| compound | symmetry | case | method | remark | result |
|---|---|---|---|---|---|
| PbCO3 | Pmmn, orthorhombic | at 8 GPa | HSE | doubtful | hole mass (harmonic mean over directions) 2.194 m_e |
| C6HBr2N3O6 | C2, monoclinic | - | r²SCAN+rVV10 | - | hole mass (harmonic mean over directions) 3.397 m_e |
| C10H16N2O3Te4 | C2/c, monoclinic | - | r²SCAN+D3(BJ) | doubtful: two programs disagree under rVV10 | hole mass (harmonic mean over directions) 4.469 m_e |
| SrSiO3 | Pm-3m, cubic | (001) in-plane biaxial strain of -1.5%, no out-of-plane cell relaxation | GGA-PBEsol | doubtful | hole mass (harmonic mean over directions) 0.870 m_e |
| ZrCdF6 | Cmme, orthorhombic | - | r²SCAN | - | hole mass (harmonic mean over directions) 2.413 m_e; median energy of the optical transitions 11.39 eV |
| MnCs2F6 | P-3m1, trigonal | +2% biaxial strain parallel to (0001) | LDA | doubtful | hole mass (harmonic mean over directions) 8.639 m_e |
| BeSiAs2 | Amm2 | - | MS1 | - | hole mass (harmonic mean over directions) 0.353 m_e |
| Zr2N2BrI | Pmm2, orthorhombic | - | rev-vdW-DF2 | doubtful | hole mass (harmonic mean over directions) 0.441 m_e |
| AlCoCl6 | C2/c, monoclinic | - | r²SCAN+rVV10 | doubtful | hole mass (harmonic mean over directions) 4.394 m_e |
| PbAt2 | R-3m | - | r²SCAN+rVV10+SOC | - | hole mass (harmonic mean over directions) 0.177 m_e |
| C2H6Cd | P21/c | at 1 GPa | rVV10 | doubtful | hole mass (harmonic mean over directions) 2.015 m_e |
| AgSeO3 | P21/m | - | GGA-PBEsol | doubtful | hole mass (harmonic mean over directions) 2.834 m_e |
| BiTaLi6O8 | Fmm2, orthorhombic | uniaxial strain ∥ [010]: -1% | HSE | doubtful | hole mass (harmonic mean over directions) 2.068 m_e |
| C5FeO5 | C2/c, monoclinic | at 6 GPa | HSE06+D3 | doubtful | hole mass (harmonic mean over directions) 4.848 m_e |
| SnLa2SrO6 | R3, rhombohedral | -1% biaxial strain parallel to (0001) | GGA-PBEsol | doubtful | hole mass (harmonic mean over directions) 1.786 m_e |
| GaAlAg2Te4 | Pc, monoclinic | - | r²SCAN | - | hole mass (harmonic mean over directions) 0.235 m_e |